Calculated properties

## GeH2ClI (space group Pna21, no. 33), at 6 GPa
r2SCAN0 results
theoretical bandgap energy: 5.1 eV

## HfSn2ZrS8 (space group C2/m, no. 12)
PET-OMAD-S (machine-learned potential) results
formation energy: -1.0 eV/atom